Simulation summary

We ran PBEsol on HSE06 geometries on the (Hf_Al–Sc_Al) defect complex in aluminium nitride (AlN) (charge 0, spin 1/2, about C1 symmetry, nucleus: Al with 4 N at 1.84 to 1.91 Å, 3.14 Å from the atom with the most spin) and found that its ²⁷Al nuclear quadrupole coupling constant (NQCC) is 3.05 MHz and its net spin within the atom's Voronoi cell is 0.006 electrons.